DFT results

DFT-PBEsol predicts that Mg-doped antipolar orthorhombic Pbca Hf0.25Zr0.75O2 with 6.25% Mg on the cation sites and 3.12% charge-compensating O vacancies on the O sites (stress-free, Zr23Hf7Mg2O62 SQS supercell, one configuration) (remark: not checked against measurements) has a smallest pseudocubic lattice constant of 5.020 Å, an intermediate pseudocubic lattice parameter of 5.091 Å and a longest pseudocubic lattice constant of 5.201 Å.
r2SCAN+rVV10 predicts that an unsupported (100) nanosheet comprising 6 cationic layers of orthorhombic Pbcn-ZrO2 (planes indexed using lattice constants 5.0, 5.6, 5.2 Å, after adsorption of 1 HF on each face of the 29 Å² cell) (remark: not checked against measurements; the Pbcn crystal isn't quite a minimum; sensitive to the arrangement of H; the k-mesh can miss a band edge) has a VBM depth below the mean vacuum level of the two faces of 8.09 eV, a χ (mean of both faces) of 3.64 eV and a theoretical band gap (counting any surface states) of 4.5 eV.